Relaxed structures from a DFT study of atomic H adsorbed on Al-terminated Al3Ta(110) precovered with 8.6 CH3 per nm²

They can include metastable forms and reference structures, such as a clean host or a free molecule. Learned potentials proposed many of the starting structures, and made any amorphous part.

A slab (Al66C12H37Ta18), relaxed in rev-vdW-DF2 with the first 48 atoms held:
133
Lattice="10.8783 0 0 -2.7196 12.8247 0 0 0 25" pbc="T T F"
Al 1.36 2.138 6
Al 4.079 2.138 6
Al 6.799 2.138 6
Al 9.518 2.138 6
Al -1.36 6.412 6
Al 1.36 6.412 6
Al 4.079 6.412 6
Al 6.799 6.412 6
Al -1.36 10.687 6
Al 1.36 10.687 6
Al 4.079 10.687 6
Al 6.799 10.687 6
Al 0 0 7.36
Ta 2.72 0 7.36
Al 5.439 0 7.36
Ta 8.159 0 7.36
Ta 0 4.275 7.36
Al 2.72 4.275 7.36
Ta 5.439 4.275 7.36
Al 8.159 4.275 7.36
Al 0 8.55 7.36
Ta 2.72 8.55 7.36
Al 5.439 8.55 7.36
Ta 8.159 8.55 7.36
Al 1.36 2.138 8.72
Al 4.079 2.138 8.72
Al 6.799 2.138 8.72
Al 9.518 2.138 8.72
Al -1.36 6.412 8.72
Al 1.36 6.412 8.72
Al 4.079 6.412 8.72
Al 6.799 6.412 8.72
Al -1.36 10.687 8.72
Al 1.36 10.687 8.72
Al 4.079 10.687 8.72
Al 6.799 10.687 8.72
Ta 0 0 10.079
Al 2.72 0 10.079
Ta 5.439 0 10.079
Al 8.159 0 10.079
Al 0 4.275 10.079
Ta 2.72 4.275 10.079
Al 5.439 4.275 10.079
Ta 8.159 4.275 10.079
Ta 0 8.55 10.079
Al 2.72 8.55 10.079
Ta 5.439 8.55 10.079
Al 8.159 8.55 10.079
Al 1.375 2.152 11.432
Al 4.093 2.158 11.388
Al 1.337 6.411 11.45
Al 6.782 6.382 11.45
Al 1.37 10.69 11.444
Al 6.794 10.714 11.386
Al 6.796 2.107 11.468
Al 9.509 2.143 11.453
Al 4.062 6.393 11.451
Al 9.509 6.422 11.454
Al -1.369 10.703 11.452
Al 4.095 10.659 11.476
Ta 2.743 0.022 12.703
Ta -0.013 4.28 12.696
Ta 8.121 8.557 12.715
Ta 5.41 4.233 12.817
Ta 2.674 8.527 12.757
Ta 5.492 12.799 12.802
Al 0.066 0.091 12.888
Al 2.669 4.332 12.873
Al 5.426 8.481 12.897
Al 8.143 4.294 12.979
Al -0.04 8.572 12.992
Al 2.765 12.715 12.972
Al 4.082 2.012 13.988
Al 6.795 10.578 13.981
Al 6.864 1.982 14.232
Al 9.569 2.368 14.238
Al 1.317 6.306 14.246
Al 6.779 6.347 14.24
Al -1.38 6.515 14.232
Al 4.029 6.607 14.236
Al 1.285 10.729 14.196
Al 1.386 2.114 14.253
Al 3.994 10.444 14.262
Al -1.401 10.623 14.265
H 2.78 8.733 14.551
H 8.543 0.152 14.958
H 5.077 4.402 14.977
C 6.549 12.143 15.22
C 4.383 3.545 15.256
H 3.438 4.013 15.545
H 7.491 12.633 15.486
H 4.869 3.128 16.146
C 7.178 5.755 16.138
C -1.126 7.331 16.067
H -0.243 7.986 16.098
H 6.096 11.726 16.127
C 6.467 1.488 16.155
C 1.676 1.927 16.242
C 9.404 2.619 16.23
H 8.133 5.219 16.222
C 1.441 5.781 16.188
C 4.324 6.869 16.206
H 8.868 7.964 16.225
C 4.416 10.204 16.213
C 1.458 11.137 16.16
H 5.48 1.016 16.281
C -1.703 10.736 16.259
H 0.568 5.139 16.38
H 6.388 5.054 16.443
H 2.338 5.203 16.439
H 5.198 7.498 16.415
H 5.382 9.713 16.41
H 2.385 11.661 16.414
H 0.624 11.807 16.407
H 7.218 0.746 16.466
H 2.641 1.442 16.46
H -0.623 3.248 16.528
H 8.486 3.163 16.485
H 8.19 10.333 16.541
H 3.437 7.407 16.563
H 3.632 9.543 16.604
H -1.63 11.769 16.63
H 0.889 1.283 16.665
H 9.431 1.695 16.825
H 1.642 2.889 16.774
H 4.424 5.944 16.787
H -0.946 10.134 16.778
H 1.386 10.236 16.79
H 4.382 11.137 16.794
H 6.535 2.329 16.863
H -1.055 6.605 16.888
H 1.398 6.638 16.875
H 7.198 6.587 16.854

A slab (Al66C12H37Ta18), relaxed in rev-vdW-DF2 with the first 48 atoms held:
133
Lattice="10.8783 0 0 -2.7196 12.8247 0 0 0 25" pbc="T T F"
Al 1.36 2.138 6
Al 4.079 2.138 6
Al 6.799 2.138 6
Al 9.518 2.138 6
Al -1.36 6.412 6
Al 1.36 6.412 6
Al 4.079 6.412 6
Al 6.799 6.412 6
Al -1.36 10.687 6
Al 1.36 10.687 6
Al 4.079 10.687 6
Al 6.799 10.687 6
Al 0 0 7.36
Ta 2.72 0 7.36
Al 5.439 0 7.36
Ta 8.159 0 7.36
Ta 0 4.275 7.36
Al 2.72 4.275 7.36
Ta 5.439 4.275 7.36
Al 8.159 4.275 7.36
Al 0 8.55 7.36
Ta 2.72 8.55 7.36
Al 5.439 8.55 7.36
Ta 8.159 8.55 7.36
Al 1.36 2.138 8.72
Al 4.079 2.138 8.72
Al 6.799 2.138 8.72
Al 9.518 2.138 8.72
Al -1.36 6.412 8.72
Al 1.36 6.412 8.72
Al 4.079 6.412 8.72
Al 6.799 6.412 8.72
Al -1.36 10.687 8.72
Al 1.36 10.687 8.72
Al 4.079 10.687 8.72
Al 6.799 10.687 8.72
Ta 0 0 10.079
Al 2.72 0 10.079
Ta 5.439 0 10.079
Al 8.159 0 10.079
Al 0 4.275 10.079
Ta 2.72 4.275 10.079
Al 5.439 4.275 10.079
Ta 8.159 4.275 10.079
Ta 0 8.55 10.079
Al 2.72 8.55 10.079
Ta 5.439 8.55 10.079
Al 8.159 8.55 10.079
Al 4.069 2.135 11.431
Al 6.811 2.148 11.447
Al 4.063 6.444 11.384
Al 6.777 6.41 11.449
Al 9.512 6.396 11.446
Al 1.356 10.7 11.396
Al 1.355 2.102 11.46
Al 9.528 2.133 11.459
Al 1.356 6.397 11.472
Al -1.34 10.659 11.493
Al 4.065 10.698 11.452
Al 6.816 10.701 11.454
Ta 8.167 0.021 12.708
Ta -0.01 4.227 12.724
Ta 5.415 4.283 12.696
Ta 8.127 8.51 12.695
Al 2.702 4.25 12.847
Ta 2.71 8.546 12.835
Ta 0.026 12.809 12.806
Al 5.473 0.078 12.856
Al 5.458 8.654 12.938
Al 8.12 4.3 13.001
Al -0.025 8.419 12.993
Al 8.159 12.773 13.021
Al 4.058 6.315 13.972
Al 1.338 10.639 13.986
Al 1.311 2.079 14.227
Al 9.441 2.183 14.248
Al 4.062 2.332 14.187
Al 4.069 10.854 14.249
Al 6.756 2.058 14.261
Al 1.24 6.123 14.273
Al 6.74 6.388 14.253
Al 9.435 6.44 14.261
Al -1.465 10.378 14.281
Al 6.757 10.738 14.259
H 0.285 3.857 14.476
H 2.948 0.154 14.986
H 2.971 8.635 15.047
C 3.719 7.813 15.271
C 0.937 12.138 15.268
H 4.648 8.314 15.563
H 1.863 12.623 15.584
C 0.914 1.488 16.119
C 3.697 2.811 16.109
C 9.174 2.956 16.099
H 8.305 3.627 16.147
H 0.439 11.697 16.137
H -0.001 0.888 16.218
C 6.526 1.618 16.215
H 2.761 3.365 16.242
C 1.636 5.788 16.216
C 6.349 6.208 16.231
H 3.272 7.343 16.154
C -1.064 10.012 16.216
C 3.686 10.79 16.241
C 6.868 11.098 16.243
H 10.066 3.567 16.284
C -1.358 6.636 16.262
H 1.749 0.841 16.427
H 5.607 1.067 16.442
H 4.524 3.484 16.384
H 2.638 5.381 16.408
H 5.345 5.801 16.425
H -0.09 9.518 16.367
H 7.377 0.983 16.498
H 0.903 5.029 16.531
H -1.843 9.304 16.529
H 2.699 10.367 16.485
H 7.818 11.569 16.523
H 6.062 11.796 16.508
H -0.481 7.211 16.576
H 8.634 7.193 16.589
H 7.072 5.502 16.668
H 3.732 11.804 16.662
H 3.687 1.963 16.806
H 0.851 2.317 16.836
H 6.533 2.516 16.849
H 9.533 5.666 16.777
H 6.44 7.165 16.77
H 4.438 10.182 16.76
H 6.755 10.182 16.844
H 9.08 2.212 16.901
H 1.499 6.667 16.863
H -1.119 10.882 16.887

A slab (Al66C12H37Ta18), relaxed in rev-vdW-DF2 with the first 48 atoms held:
133
Lattice="10.8783 0 0 -2.7196 12.8247 0 0 0 25" pbc="T T F"
Al 1.36 2.138 6
Al 4.079 2.138 6
Al 6.799 2.138 6
Al 9.518 2.138 6
Al -1.36 6.412 6
Al 1.36 6.412 6
Al 4.079 6.412 6
Al 6.799 6.412 6
Al -1.36 10.687 6
Al 1.36 10.687 6
Al 4.079 10.687 6
Al 6.799 10.687 6
Al 0 0 7.36
Ta 2.72 0 7.36
Al 5.439 0 7.36
Ta 8.159 0 7.36
Ta 0 4.275 7.36
Al 2.72 4.275 7.36
Ta 5.439 4.275 7.36
Al 8.159 4.275 7.36
Al 0 8.55 7.36
Ta 2.72 8.55 7.36
Al 5.439 8.55 7.36
Ta 8.159 8.55 7.36
Al 1.36 2.138 8.72
Al 4.079 2.138 8.72
Al 6.799 2.138 8.72
Al 9.518 2.138 8.72
Al -1.36 6.412 8.72
Al 1.36 6.412 8.72
Al 4.079 6.412 8.72
Al 6.799 6.412 8.72
Al -1.36 10.687 8.72
Al 1.36 10.687 8.72
Al 4.079 10.687 8.72
Al 6.799 10.687 8.72
Ta 0 0 10.079
Al 2.72 0 10.079
Ta 5.439 0 10.079
Al 8.159 0 10.079
Al 0 4.275 10.079
Ta 2.72 4.275 10.079
Al 5.439 4.275 10.079
Ta 8.159 4.275 10.079
Ta 0 8.55 10.079
Al 2.72 8.55 10.079
Ta 5.439 8.55 10.079
Al 8.159 8.55 10.079
Al 4.035 2.134 11.425
Al -1.343 6.416 11.441
Al 4.046 6.424 11.373
Al 6.792 6.389 11.446
Al -1.334 10.659 11.446
Al 1.397 10.681 11.449
Al 4.1 10.728 11.383
Al 6.803 2.147 11.45
Al 9.529 2.118 11.459
Al 6.81 10.674 11.483
Al 1.338 2.094 11.607
Al 1.366 6.448 11.568
Ta -0.06 4.292 12.709
Ta 5.363 4.281 12.689
Ta 8.207 8.491 12.676
Ta 2.813 8.625 12.746
Ta 8.181 0.017 12.828
Ta 0.035 12.732 12.76
Al 5.442 0.093 12.885
Al 2.665 4.257 12.859
Al 0.068 8.532 12.939
Al 5.514 8.466 12.92
Al 8.099 4.331 12.998
Al 8.178 12.723 13.062
Al 4.029 6.359 13.956
Al 4.165 10.679 13.961
Al 3.919 2.125 14.117
Al 9.595 2.153 14.191
Al 6.734 2.301 14.214
H 0.286 3.32 14.233
Al -1.331 6.442 14.207
Al -1.314 10.485 14.221
Al 6.749 6.4 14.284
Al 6.902 10.366 14.262
Al 1.435 10.715 14.262
H 2.484 8.461 14.856
H 7.993 0.187 15.041
Al 0.907 4.957 14.995
C 2.911 7.461 15.194
Al 2.169 0.207 15.264
C 4.567 12.159 15.283
H 3.639 12.636 15.616
H 2.036 6.988 15.66
C 3.641 2.626 16.041
H 3.594 7.763 16.007
C 10.045 2.062 16.133
H 5.061 11.689 16.139
C 6.774 2.338 16.227
H 2.595 2.885 16.244
H 4.242 3.536 16.188
C -1.191 6.689 16.218
C 6.428 9.889 16.167
C -1.339 10.303 16.241
C 1.882 10.567 16.244
H 0.257 2.09 16.265
C 6.403 6.202 16.267
H 5.408 9.484 16.277
H 7.127 9.081 16.422
H -1.415 9.213 16.365
H 2.953 10.379 16.418
H 6.629 3.381 16.546
H 5.434 5.708 16.451
H -0.299 7.254 16.533
H 8.811 7.287 16.506
H 7.713 1.97 16.65
H 9.676 1.163 16.652
H 5.964 1.741 16.663
H 9.64 2.946 16.657
H 7.177 5.555 16.712
H 1.342 9.712 16.681
H -2.219 10.745 16.718
H 3.951 1.896 16.8
H 9.645 5.758 16.806
H 6.405 7.156 16.813
H -0.459 10.631 16.797
H 1.623 11.464 16.829
C 1.435 4.94 16.9
H 6.558 10.688 16.914
H 2.526 4.935 17.024
C 1.835 0.344 17.212
H 1.03 4.052 17.41
H 1.039 5.824 17.418
H -1.838 12.7 17.486
H 1.825 1.378 17.574
H -0.086 12.635 17.754

A slab (Al66C12H37Ta18), relaxed in rev-vdW-DF2 with the first 48 atoms held:
133
Lattice="10.8783 0 0 -2.7196 12.8247 0 0 0 25" pbc="T T F"
Al 1.36 2.138 6
Al 4.079 2.138 6
Al 6.799 2.138 6
Al 9.518 2.138 6
Al -1.36 6.412 6
Al 1.36 6.412 6
Al 4.079 6.412 6
Al 6.799 6.412 6
Al -1.36 10.687 6
Al 1.36 10.687 6
Al 4.079 10.687 6
Al 6.799 10.687 6
Al 0 0 7.36
Ta 2.72 0 7.36
Al 5.439 0 7.36
Ta 8.159 0 7.36
Ta 0 4.275 7.36
Al 2.72 4.275 7.36
Ta 5.439 4.275 7.36
Al 8.159 4.275 7.36
Al 0 8.55 7.36
Ta 2.72 8.55 7.36
Al 5.439 8.55 7.36
Ta 8.159 8.55 7.36
Al 1.36 2.138 8.72
Al 4.079 2.138 8.72
Al 6.799 2.138 8.72
Al 9.518 2.138 8.72
Al -1.36 6.412 8.72
Al 1.36 6.412 8.72
Al 4.079 6.412 8.72
Al 6.799 6.412 8.72
Al -1.36 10.687 8.72
Al 1.36 10.687 8.72
Al 4.079 10.687 8.72
Al 6.799 10.687 8.72
Ta 0 0 10.079
Al 2.72 0 10.079
Ta 5.439 0 10.079
Al 8.159 0 10.079
Al 0 4.275 10.079
Ta 2.72 4.275 10.079
Al 5.439 4.275 10.079
Ta 8.159 4.275 10.079
Ta 0 8.55 10.079
Al 2.72 8.55 10.079
Ta 5.439 8.55 10.079
Al 8.159 8.55 10.079
Al 1.353 2.127 11.445
Al 6.781 2.165 11.393
Al 9.485 2.154 11.443
Al -1.345 6.418 11.448
Al 4.087 6.424 11.399
Al 6.788 6.422 11.45
Al -1.359 10.703 11.386
Al 4.073 10.689 11.447
Al 4.076 2.101 11.467
Al 1.383 6.379 11.475
Al 1.349 10.641 11.457
Al 6.811 10.713 11.456
Ta 8.133 0.005 12.741
Ta -0.029 4.249 12.681
Ta 8.18 8.568 12.689
Ta 5.436 4.259 12.845
Ta 2.765 8.514 12.805
Ta -0.058 12.768 12.816
Al 10.827 0.145 12.886
Al 2.705 4.2 12.944
Al 8.178 4.372 12.943
Al 5.486 8.651 12.887
Al 2.656 12.763 12.934
Al 0.042 8.412 12.977
Al 6.792 2.058 13.983
Al 4.093 6.359 13.992
Al -1.38 10.543 13.976
Al 6.815 6.559 14.239
Al 1.385 10.515 14.226
Al 4.088 10.834 14.215
Al 3.986 1.944 14.261
Al 9.474 2.147 14.26
Al 1.27 2.345 14.264
Al 1.271 6.117 14.274
Al 9.494 6.431 14.255
Al 6.818 10.609 14.255
H 5.578 12.333 14.48
H 2.265 0.093 15.018
H 2.989 8.669 15.018
H 5.722 4.353 15.098
C 6.47 3.533 15.318
C 3.737 7.861 15.278
C -1.183 12.084 15.258
H -2.127 12.576 15.518
H 7.4 4.038 15.601
H 4.656 8.381 15.568
C 0.947 10.055 16.15
C 4.401 1.449 16.175
C 9.158 1.948 16.245
H 6.035 3.053 16.203
C 1.673 5.806 16.219
C 6.461 6.577 16.236
C -1.261 6.885 16.22
H 3.281 7.401 16.162
C 3.879 11.152 16.195
H -0.748 11.637 16.162
H 5.403 1.005 16.283
C 1.46 2.468 16.267
H -0.04 9.58 16.266
C 7.015 10.533 16.252
H 2.638 5.302 16.395
H 2.964 11.72 16.402
H 3.676 0.677 16.477
H 8.165 1.52 16.456
H 2.34 3.059 16.549
H 5.473 6.179 16.516
H -0.31 7.37 16.466
H 8.812 7.593 16.458
H 1.692 9.319 16.486
H 7.978 10.058 16.504
H 4.728 11.778 16.502
H 0.576 3.01 16.626
H 0.881 5.124 16.559
H 6.527 7.612 16.605
H 9.903 1.256 16.669
H 6.223 9.922 16.711
H 6.985 11.526 16.726
H 1.509 1.505 16.791
H 9.242 2.904 16.787
H 7.214 5.986 16.774
H 3.862 10.25 16.823
H 0.999 10.909 16.842
H 4.315 2.273 16.898
H 9.511 5.999 16.865
H 1.629 6.702 16.854

A slab (Al66C12H36Ta18), relaxed in rev-vdW-DF2 with the first 48 atoms held:
132
Lattice="10.8783 0 0 -2.7196 12.8247 0 0 0 25" pbc="T T F"
Al 1.36 2.138 6
Al 4.079 2.138 6
Al 6.799 2.138 6
Al 9.518 2.138 6
Al -1.36 6.412 6
Al 1.36 6.412 6
Al 4.079 6.412 6
Al 6.799 6.412 6
Al -1.36 10.687 6
Al 1.36 10.687 6
Al 4.079 10.687 6
Al 6.799 10.687 6
Al 0 0 7.36
Ta 2.72 0 7.36
Al 5.439 0 7.36
Ta 8.159 0 7.36
Ta 0 4.275 7.36
Al 2.72 4.275 7.36
Ta 5.439 4.275 7.36
Al 8.159 4.275 7.36
Al 0 8.55 7.36
Ta 2.72 8.55 7.36
Al 5.439 8.55 7.36
Ta 8.159 8.55 7.36
Al 1.36 2.138 8.72
Al 4.079 2.138 8.72
Al 6.799 2.138 8.72
Al 9.518 2.138 8.72
Al -1.36 6.412 8.72
Al 1.36 6.412 8.72
Al 4.079 6.412 8.72
Al 6.799 6.412 8.72
Al -1.36 10.687 8.72
Al 1.36 10.687 8.72
Al 4.079 10.687 8.72
Al 6.799 10.687 8.72
Ta 0 0 10.079
Al 2.72 0 10.079
Ta 5.439 0 10.079
Al 8.159 0 10.079
Al 0 4.275 10.079
Ta 2.72 4.275 10.079
Al 5.439 4.275 10.079
Ta 8.159 4.275 10.079
Ta 0 8.55 10.079
Al 2.72 8.55 10.079
Ta 5.439 8.55 10.079
Al 8.159 8.55 10.079
Al 1.378 2.155 11.436
Al 4.097 2.156 11.386
Al 1.338 6.413 11.448
Al 6.784 6.38 11.449
Al 6.797 10.713 11.389
Al 6.798 2.105 11.469
Al 9.511 2.145 11.451
Al 4.065 6.391 11.463
Al 9.508 6.422 11.453
Al -1.37 10.703 11.451
Al 1.372 10.692 11.45
Al 4.096 10.661 11.475
Ta 2.751 0.022 12.71
Ta -0.011 4.285 12.704
Ta 2.681 8.524 12.685
Ta 8.122 8.558 12.71
Ta 5.413 4.227 12.816
Ta 5.497 12.797 12.805
Al 0.07 0.083 12.892
Al 2.67 4.356 12.876
Al 5.416 8.491 12.903
Al 8.145 4.293 12.979
Al -0.02 8.575 12.999
Al 2.77 12.696 12.98
Al 4.092 2.007 13.988
Al 6.797 10.572 13.988
Al 6.865 1.984 14.232
Al 9.572 2.345 14.226
Al 6.775 6.358 14.236
Al -1.378 6.522 14.23
Al 1.321 10.677 14.227
Al 1.395 2.109 14.254
Al 1.337 6.348 14.263
Al 4.012 6.701 14.289
Al 3.983 10.386 14.282
Al -1.393 10.612 14.267
H 8.508 0.13 14.973
H 5.055 4.436 14.952
C 4.379 3.564 15.234
C 6.519 12.126 15.234
H 3.427 4.016 15.525
H 7.454 12.622 15.514
H 4.874 3.161 16.126
C 7.186 5.745 16.124
C -1.124 7.334 16.068
H -0.241 7.989 16.107
H 6.059 11.693 16.13
C 6.461 1.508 16.158
C 1.68 1.932 16.243
C 9.408 2.615 16.218
H 8.139 5.205 16.2
C 1.421 5.756 16.193
H 8.868 7.965 16.226
C 4.372 10.18 16.243
C 1.413 11.209 16.174
H 5.469 1.048 16.291
C 4.321 6.862 16.266
C -1.714 10.734 16.257
H 6.394 5.046 16.429
H 0.55 5.108 16.368
H 2.321 5.176 16.432
H 2.351 11.728 16.402
H 0.587 11.898 16.389
H 7.204 0.762 16.476
H 2.652 1.463 16.465
H -0.618 3.245 16.512
H 8.491 3.16 16.472
H 5.2 7.474 16.501
H 5.332 9.688 16.466
H 8.182 10.32 16.532
H 3.436 7.39 16.648
H 3.575 9.525 16.62
H -1.656 11.768 16.627
H 0.902 1.277 16.664
H 9.435 1.693 16.816
H 1.63 2.894 16.774
H 4.41 5.91 16.804
H 7.213 6.572 16.847
H -0.954 10.142 16.784
H 1.334 10.338 16.844
H 4.323 11.119 16.812
H 6.537 2.356 16.856
H -1.056 6.601 16.881
H 1.376 6.597 16.899
